Calculated properties

[a collision-limit estimate on ωB97M-V//PBE0-D3(BJ)] the gas-phase reaction Ir(C5Me5)(chd) → Ir(chd) + C5Me5, chd: 1,3-cyclohexadiene (remark: not checked against measurements): log₁₀ of the upper-bound high-pressure-limit rate coefficient in s⁻¹ at 200 °C = -37.6, log₁₀ of the upper-bound high-pressure-limit rate coefficient in s⁻¹ at 300 °C = -27.4, log₁₀ of the upper-bound high-pressure-limit rate coefficient in s⁻¹ at 400 °C = -20.2
[r2SCAN+rVV10] GaN(0001) with a mixed termination of 75% Ga–NH2 and 25% Ga–NH3, after Br replaces 5.7 × 10¹⁴ NH2 per cm², surface unit cell of 1.05 nm² (remark: a rebuilt layer, which a real surface needn't reach; the polar slab has an unscreened field): mean Bader charge of added Br bonded to 1 Ga = -0.57 e, mean bonded Br-Ga interatomic distance, added Br attached to 1 Ga = 2.357 angstrom
[HISS] Si dangling bond (Si_3≡Si•) with added H near the HfSiO4/Si(001) interface, 0.6 Å into the silicon from its lower (001) interface with HfSiO4 (interface 2) (remark: one site in one model; shallow levels aren't counted; a lower structure may be missing): charge state of lowest formation energy over the whole Si band gap = 0.00 e
[DD-PBE0 on HSE06 geometries] monoclinic hafnium(IV) oxide (P21/c), Os-on-Hf substitution, charge +1, spin 3/2, about C1 symmetry, nucleus: Hf with 7 O at 2.04 to 2.21 Å, 3.19 Å from the atom with the most spin: spin density integrated over the atom's Voronoi cell = 0.003 electrons
[PBEsol on rescaled r2SCAN geometries] Ni2Al3 (P-3m1), V_Al–Cl complex, lowest of the inequivalent Al sites, Cl neighbours 3×Al and 1×Ni, host Ni off-lattice (remark: not checked against measurements; the lowest interstitial has a host atom off its site, which may take a high barrier to reach; in the undisturbed crystal it would dissolve less, bind to vacancies much more strongly and perhaps move faster; includes the vacancy's move to another kind of site): binding energy of interstitial chlorine to the vacancy excluding ZPE (positive for attraction) = 2.42 eV, trapping energy of interstitial chlorine at the vacancy (positive if trapping is favourable, including r2SCAN zero-point energy) = 2.42 eV
[LAK on r2SCAN geometries] amorphous Ga2O3, O atom (bonded to 3 Ga; 3.80 Å from the defect) at an O vacancy (charge +2; the missing O was bonded to 4 Ga; nearest metals Ga at 2.0 Å, Ga at 2.1 Å, Ga at 2.5 Å, Ga at 2.7 Å and Ga at 3.1 Å) (remark: such values missed their lab check; a learned potential made the glass): C_Q (e²qQ/h) of ¹⁷O = 6.26 MHz
[HSE06-D3(BJ)//r2SCAN+rVV10] clean Si(001)-2×1, with its top two layers of Ge, neutral S atom on Si's site, 2.36 nm² cell (remark: r2SCAN+rVV10 missed its lab check; includes a rearrangement of the surface; its electronic state is in doubt; may include the trapping of the dopant's carrier): segregation energy from the ninth to the fourth atomic layer (under a dimer row), negative if favourable = -1.43 eV
[r2SCAN meta-GGA] aluminium nitride, Si–vacancy complex (Si_Al–V_N), spin magnetic moments of 1 and 0 μB in charge states -1 and -2, respectively, metastable in charge state -2 (remark: one charge is never the lowest (negative U)): configuration coordinate displacement ΔQ for the -1/-2 transition = 1.26 amu^½ Å, ΔR_max between charge states -1 and -2 = 0.11 angstrom
[optB88-vdW//rev-vdW-DF2] SiFN(CH3)2 on Si/Ti-terminated Ti5Si3(0001) (remark: the same calculation in rev-vdW-DF2 missed its lab check; the program warned about an electronic state): E_f vs. CH4(g), NH3(g), SiH4(g), HF(g) and H2(g) = -1.93 eV
[r2SCAN+rVV10] hydroxylated monoclinic ZrO2(-111) with 2.3 singly coordinated (terminal) OH, 2.3 bridging OH and 2.3 H2O per nm², reaction O-H* + AlMe2(OiPr) → O-AlMe(OiPr)* + CH4 (first ligand exchange), surface cell area 1.33 nm²: d(H–C) at the TS (bond formed) = 1.50 angstrom, d(Al–O) at the TS (bond formed) = 1.90 angstrom, TS bond length of the O–H bond that is cleaved = 1.14 angstrom, TS bond length of the Al–C bond that is cleaved = 2.19 angstrom, lower limit of the transition-state imaginary frequency = 774 cm^-1
[r2SCAN meta-GGA] aluminium antimonide (F-43m), under uniaxial tension along [110], all other stress components relaxed: lateral strain in the [001] direction at 1% elongation = -0.5 %, lateral strain in the [001] direction at 2.5% elongation = -1.1 %, lateral strain in the [001] direction at 5% elongation = -2.4 %, lateral strain in the [001] direction at 7.5% elongation = -3.6 %, lateral strain in the [001] direction at 10% elongation = -4.9 %, lateral strain in the [001] direction at 12.5% elongation = -6.3 %
[LC-ωPBE-D3(BJ)/SMD//B3LYP-D4] the aqueous cleavage of the Ge-Si bond of Ge(OH)2-Si on an edge of a ten-atom cage cut from silicon and capped with H, as on a (100) face, with Si elsewhere (a cluster model of SiGe) by HF, 3 further explicit waters, etchant at 1 mol/L, an alternative to the lowest path found, associative path (remark: this method missed its lab check; ωB97M-V's barriers for Ge and SiGe are far above those from measured etch rates): Gibbs free energy of activation ΔG‡ at 25 °C for the greatest climb from the reactants or any previously reached minimum = 144.6 kJ/mol
[RPBE//r2SCAN+rVV10] Si(110) with one H bonded to every outermost Si atom, etch step (*Si)(*SiH)2SiBr + Br(g) → (*SiH)2SiBr2 + *Si• (Br• breaking the Si-Si back bond), surface unit cell of 1.25 nm² (remark: not checked against measurements; without the halogen atom's spin-orbit coupling): reactant adsorption energy before reaction (negative means binding) = -0.28 eV, reaction energy relative to the separated reactants = -0.70 eV
[LAK on r2SCAN geometries] amorphous Ga-Zn mixed oxide with a molar Ga-to-Zn ratio of 5:1, O atom (bonded to 2 Ga and 1 Zn; 3.14 Å from the defect) at interstitial H (charge -1; as a hydroxyl; nearest metals Ga at 2.4 Å, Ga at 2.5 Å, Zn at 2.8 Å, Ga at 2.9 Å and Ga at 3.0 Å) (remark: such values missed their lab check; a learned potential made the glass; metals trap two of the electrons; includes a lasting rearrangement of the glass): C_Q (e²qQ/h) of ¹⁷O = 5.07 MHz
[HSE06 hybrid DFT] ZrSiO4 (I41/amd), Cr on Zr's site (remark: this method missed its lab check on levels): luminescence band width at 300 K for capture of a hole by the defect with charge -2 = 0.78 eV
[r2SCAN on HSE06 geometries] cubic Y2O3 (Ia-3), Al on Y's site next to a vacancy of O, charge -1, spin 1/2, on the Y site with 6 O at a mean 2.28 Å, about C1 symmetry, nucleus: O with 4 Y at 2.25 to 2.34 Å, 4.35 Å from the atom with the most spin (remark: in a test radical the isotropic part was over 25% off the all-electron value): isotropic hyperfine interaction with the oxygen-17 nucleus = -7.71 MHz, electron–nuclear dipolar coupling constant T for ¹⁷O (A∥ = A_iso + 2T) = -1.66 MHz
[rev-vdW-DF2] adsorbed CH3CH(CH3)OH on Mo(110) with preadsorbed (CH3)3CN at 2.9 per nm², 1.75 nm² surface supercell: shortest O-Mo distance (adsorbate O, surface Mo) = 2.34 angstrom, r(C–C) within the adsorbate = 1.52 angstrom, d(C–O) in the adsorbate = 1.47 angstrom
[optB88-vdW//rev-vdW-DF2] the reaction HI* → H* + I* on Si-terminated NiSi2(111) precovered with 6.9 I per nm², 1.15 nm² cell (remark: the same calculation in rev-vdW-DF2 missed its lab check on clean surfaces' barriers): reverse Ea relative to isolated adsorbed products = 1.35 eV
[HSE06 hybrid DFT] polar o-ZrO2 co-doped on the cation sublattice with Sc (12.5%) and W (6.25%), fully relaxed Zr26Sc4W2O64 supercell, one special quasi-random structure (remark: not checked against measurements): bulk modulus (Voigt–Reuss–Hill average) = 170 GPa, polycrystalline shear modulus in the Hill approximation = 95 GPa
[binary-encounter-Bethe (BEB) theory on G0W0 levels//ωB97X-D3(BJ)] gaseous MgCpCl, name: chloro(cyclopentadienyl)magnesium (remark: not checked against measurements): Maxwellian EII rate coefficient at kT_e = 2 eV = 5.9e-16 m³/s, Maxwellian EII rate coefficient at kT_e = 3 eV = 4.5e-15 m³/s, Maxwellian EII rate coefficient at kT_e = 5 eV = 2.7e-14 m³/s, Maxwellian EII rate coefficient at kT_e = 10 eV = 1.3e-13 m³/s
[DFT (PBEsol)] α-cristobalite SiO2(101) with 4.9 single silanols per nm², band of the rock of CH3 bonded to Si (mixed with the symmetric Si-C stretch of CH3 bonded to Si; Si-O stretch of O bonded to C and Si; the 2nd highest in wavenumber of 3 such; 2 modes per cell) at the reacting site after the step O-H* + SiMe3(OMe) → O-SiMe2(OMe)* + CH4, 1.6 nm² cell (remark: not checked against measurements; the product may have lower forms; rough, from few k-points): infrared intensity per cell, sum of the two in-plane polarizations = 75 km/mol
[r2SCAN ΔSCF on HSE06 geometries] HfO2 on (0001)-oriented GaN, N atom (bonded to 1 O at 1.48 Å and 3 Ga at 1.95 to 1.99 Å; 0.0 Å from the defect's centre; 0.9 Å into the GaN from the interface at the N face (000-1) of GaN) at an N dangling bond (backed by three Ga) (charge +1; 0.9 Å into the GaN from the interface at the N face (000-1) of GaN) in a stack (remark: atoms' shifts narrowly missed their lab check; one small model of the interface; the defect has rebonded away from its first site): N 1s BE shift (reference: mean line position inside defect-free GaN) = 1.68 eV
[PBEsol on HSE06 geometries] InGaZnO4 (P2/m), Os on Ga's site, Ga and Zn ordered in rows, charge 0, spin 3/2, about Cs symmetry, nucleus: Zn with 4 O at 1.96 to 2.01 Å, 3.54 Å from the atom with the most spin, mean of 2 alike: spin density integrated over the atom's Voronoi cell = 0.014 electrons
[r2SCAN meta-GGA] Si on Ga's site with added H near the interface of amorphous Al2O3 on β-Ga2O3(-201), interface 1, 2.3 Å deep in β-Ga2O3 (remark: one site in one model; its depth differs with its charge; not checked against measurements): binding energy (positive if bound) relative to interstitial H 4.3 Å into the β-Ga2O3 (Fermi level at the VBM of β-Ga2O3) = 0.01 eV, binding energy (positive if bound) relative to interstitial H 4.3 Å into the β-Ga2O3 (Fermi level at mid-gap of β-Ga2O3) = 0.01 eV, binding energy (positive if bound) relative to interstitial H 4.3 Å into the β-Ga2O3 (Fermi level at the CBM of β-Ga2O3) = 0.01 eV
[HSE06 hybrid DFT] argutite (germanium(IV) oxide), Si–vacancy complex (Si_Ge–V_Ge), charge -2, spin 1, about C1 symmetry, nucleus: O with 1 Si at 1.80 Å and 1 Ge at 1.93 Å, 4.16 Å from the atom with the most spin (remark: the sign means little, as η is near 1): ¹⁷O NQCC = -13.1 MHz, quadrupolar asymmetry parameter ηQ = 0.96
[r2SCAN meta-GGA] a-In–Ga–Zn–O with cation ratio In:Ga:Zn = 1:1:4, O atom (bonded to 1 In, 1 Ga and 1 Zn; to 1 In, 2 Ga and 1 Zn without the defect; 2.70 Å from the defect) at an O vacancy (charge 0; the missing O was bonded to 1 In and 2 Zn; nearest metals Zn at 1.6 Å, Zn at 1.7 Å, In at 1.8 Å, Zn at 2.8 Å and In at 3.0 Å) (remark: not checked against measurements; a learned potential made the glass; with the core hole its sign may differ): initial-state O 1s core-level binding energy shift relative to the O average in the defect-free film = -0.49 eV, initial-state chemical shift of the O 1s XPS binding energy from the same atom's defect-free value = -0.75 eV
[rev-vdW-DF2] elementary reaction in which adsorbed [CH3][N]1[Si]2[N]([CH3])[C]12[CH3] forms adsorbed cyclo[C(CH3)(NCH3)N(CH3)Si] on Co(0001) (remark: not checked against measurements): reaction energy E_rxn, non-interacting separate adsorbates = 0.75 eV
[CCSD(T)//ωB97X-D3(BJ) (ωB97X-V for some structures)] vapor-phase ligand metathesis of WOF4 with SiH2Cl2 giving WH(O)F3 and SiHCl2F (remark: not checked against measurements; its basis overbinds saddles with such heavy atoms, so the barrier is probably too low): enthalpy of the singlet transition state relative to the separated reactants at 298 K = 71.4 kJ/mol
[r2SCAN meta-GGA] germanium, C–N complex (C_Ge–N_Ge), at the measured lattice, charge -1, C3v symmetry, local vibrational mode: the highest of 3, 2-fold degenerate (remark: a nearby empty level may soften the modes too much; the cell may be too small): Δω_harm (¹²C→¹³C at defect C) = -24.3 cm^-1
[HSE06 hybrid DFT] oxygen vacancy with an added fluorine atom near the interface of amorphous SiO2 deposited on β-Ga2O3(-201), interface 1, 1.0 Å deep in β-Ga2O3 (remark: one site in one model): net spin magnetic moment in charge state -1 = 0.00 μ_B, closest-neighbor bond length of the F atom, to Ga, charge state -1 = 1.896 angstrom, intrinsic atomic orbital (IAO) partial charge of F in charge state -1 = -0.45 e
[HSE06 hybrid DFT] an O vacancy near the interface of Al2O3 on In-terminated InP(001), 0.1 Å into the amorphous Al2O3 from interface 1, the upper cation-terminated (001) face of InP against Al2O3, at a site bonded to 1 Al + 2 In (remark: one site in one model; one charge is only metastable; includes a wider rearrangement of the stack; a charge may be bound only by the small cell; this method missed its lab check): ε_vert(-2→-1) − E_VBM(InP) = 1.72 eV, structural relaxation energy after vertical charging, q = -2 to q = -1 = 0.43 eV, configuration coordinate displacement ΔQ for the -1/-2 transition = 5.3 amu^½ Å
[LAK on r2SCAN geometries] amorphous In-Ga mixed oxide with a molar In-to-Ga ratio of 1:5, Ga atom (bonded to 5 O; 3.87 Å from the defect) at an O vacancy (charge 0; the missing O was bonded to 3 Ga; nearest metals Ga at 1.7 Å, Ga at 2.2 Å, Ga at 2.2 Å, Ga at 3.4 Å and Ga at 3.5 Å) (remark: such values missed their lab check; a learned potential made the glass; includes a lasting rearrangement of the glass): ⁷¹Ga quadrupole coupling C_Q (eQV_zz/h) = 20.4 MHz